Calculated properties

CsSrCO<sub>3</sub>F (P-6m2, No. 187), under biaxial strain of -3% in the (11-20) plane, other dimensions fixed by PBEsol (remark: doubtful) → m<sub>h</sub>* (harmonic average over directions) 1.920 m0
chalcopyrite CuAlS<sub>2</sub>, +4.5% shear, axes [100] and [001] by r2SCAN → m<sub>h</sub>* (harmonic average over directions) 0.889 m0, energy relative to the unstrained structure 6.145 meV atom⁻¹, shear stress 2.387 GPa; vs experimental value: unstrained CuAlS2 (I-42d): hole mass 1.1 m_e (single crystal, heavy holes, topmost valence band V1, from exciton translation mass 1.0-1.3, exciton reflectivity analysis)
PbSi<sub>5</sub>Ge<sub>6</sub> (C222, No. 21) by GFN1-xTB (tight binding) (remark: doubtful: the gap is so narrow that the bands may be inverted) → m<sub>h</sub>* (harmonic average over directions) 0.158 m0
AgNaIn<sub>2</sub>S<sub>4</sub> (I-42m, No. 121) by HSE06 (remark: doubtful) → m<sub>h</sub>* (harmonic average over directions) 0.663 m0
Ba2AlSiP (P21/m) by r2SCAN → m<sub>h</sub>* (harmonic average over directions) 0.306 m0, Voigt–Reuss–Hill shear modulus 15.37 GPa, aggregate Young's modulus Y (VRH) 39.65 GPa, ν<sub>H</sub> 0.290, longitudinal sound speed in the polycrystalline material 3.761 km s⁻¹
Nb<sub>2</sub>Sn<sub>3</sub>S<sub>10</sub> (C2/m, No. 12), +3% shear, axes [010] and [100] by rVV10 → m<sub>h</sub>* (harmonic average over directions) 1.532 m0, energy relative to the unstrained structure -0.267 meV atom⁻¹, shear stress 0.991 GPa
Pb<sub>5</sub>MgSeTe<sub>5</sub> (P3m1, No. 156) by PBEsol → m<sub>h</sub>* (harmonic average over directions) 0.122 m0
ordered Mg<sub>0.75</sub>Hg<sub>0.25</sub>Se (Pmm2, No. 25) by HSE06 (remark: doubtful) → m<sub>h</sub>* (harmonic average over directions) 0.689 m0
K<sub>2</sub>PbGe<sub>2</sub>Te<sub>4</sub> (C2/m, No. 12) by r2SCAN (remark: doubtful) → m<sub>h</sub>* (harmonic average over directions) 0.317 m0
Ba4SbTe2Cl (I4/mmm) by SG4 → m<sub>h</sub>* (harmonic average over directions) 0.306 m0, Voigt–Reuss–Hill shear modulus 16.25 GPa, aggregate Young's modulus Y (VRH) 40.92 GPa, elastic modulus C<sub>11</sub> 75.42 GPa, elastic modulus C<sub>12</sub> 7.58 GPa
ScGa2BN4 (R3m) by r2SCAN → m<sub>h</sub>* (harmonic average over directions) 0.618 m0
ordered W<sub>0.25</sub>Mo<sub>0.75</sub>Se<sub>2</sub> (P-6m2, No. 187) by MGGAC → m<sub>h</sub>* (harmonic average over directions) 1.058 m0
SnTiF<sub>6</sub> (Fm-3m, No. 225) by r2SCAN → m<sub>h</sub>* (harmonic average over directions) 0.661 m0, median optical excitation energy 6.339 eV
Cs2NiBrCl5 (I4mm) by HSE06 (remark: doubtful: the cell may not be fully relaxed) → m<sub>h</sub>* (harmonic average over directions) 1.839 m0
ordered GaSe<sub>0.75</sub>S<sub>0.25</sub> (Cm, No. 8), +1.5% shear, axes [010] and [100] by SCAN → m<sub>h</sub>* (harmonic average over directions) 0.347 m0
Pb<sub>4</sub>GaTaO<sub>8</sub> (Cmmm, No. 65) by r2SCAN → m<sub>h</sub>* (harmonic average over directions) 0.554 m0
Al2S3 (I41md) by BLYP → m<sub>h</sub>* (harmonic average over directions) 0.874 m0
crystalline borazine (BNH<sub>2</sub>), 2 GPa by rVV10 → m<sub>h</sub>* (harmonic average over directions) 6.011 m0
ordered RbMg<sub>0.5</sub>Cd<sub>0.5</sub>F<sub>3</sub> (Fm-3m, No. 225), under biaxial strain of +2% in the (001) plane, other dimensions fixed by HLE16 (remark: doubtful) → m<sub>h</sub>* (harmonic average over directions) 4.923 m0
Cd<sub>7</sub>STe<sub>6</sub> (I-4m2, No. 119) by PBEsol → m<sub>h</sub>* (harmonic average over directions) 0.147 m0
C<sub>18</sub>H<sub>15</sub>IF<sub>3</sub>NO (P1, No. 1) by r2SCAN+D3(BJ) (remark: doubtful) → m<sub>h</sub>* (harmonic average over directions) 3.031 m0
PbZrO<sub>3</sub> (R-3c, No. 167), +4.5% shear, axes [1-100] and [0001] by revTPSS → m<sub>h</sub>* (harmonic average over directions) 0.742 m0, median optical excitation energy 5.973 eV, energy relative to the unstrained structure 2.695 meV atom⁻¹, shear stress 2.245 GPa
SrHfO3 (P63/mmc) by PBEsol → m<sub>h</sub>* (harmonic average over directions) 1.575 m0
AgCd2AlSe4 (Cm) by PBEsol (remark: doubtful: the gap is so narrow that the bands may be inverted) → m<sub>h</sub>* (harmonic average over directions) 0.146 m0
XeF<sub>2</sub> (I4/mmm, No. 139), uniaxial [001] strain of +1.5%, laterally clamped by LDA → m<sub>h</sub>* (harmonic average over directions) 1.158 m0, energy relative to the unstrained structure 0.470 meV atom⁻¹, σ (uniaxial, tension positive) 0.964 GPa
AgCd<sub>2</sub>AlTe<sub>4</sub> (I-42m, No. 121) by AM05 → m<sub>h</sub>* (harmonic average over directions) 0.247 m0
Bi2WO6 (Aea2), +2% biaxial strain in the (100) plane by HSE06 (remark: doubtful) → m<sub>h</sub>* (harmonic average over directions) 2.585 m0
Bi<sub>6</sub>O<sub>8</sub>Te (R-3, No. 148) by PBEsol+D3(BJ) (remark: doubtful) → m<sub>h</sub>* (harmonic average over directions) 1.295 m0
NaAl<sub>2</sub>S<sub>3</sub>I (Cm, No. 8) by mBJ (remark: doubtful) → m<sub>h</sub>* (harmonic average over directions) 0.859 m0
ordered PbS<sub>0.5</sub>Se<sub>0.5</sub>, atomically thin sheet, biaxial strain ε<sub>∥</sub> = -0.8% by LDA (remark: doubtful) → m<sub>h</sub>* (harmonic average over directions) 0.134 m0, energy relative to the unstrained structure 1.845 meV atom⁻¹, average in-plane stress (tensile positive) -0.789 N/m
InGa2Al3P6 (R3) by mBJ → m<sub>h</sub>* (harmonic average over directions) 0.390 m0
Rb4CdZnSn2 (C2/m) by PBEsol (remark: doubtful: the gap is so narrow that the bands may be inverted) → m<sub>h</sub>* (harmonic average over directions) 0.916 m0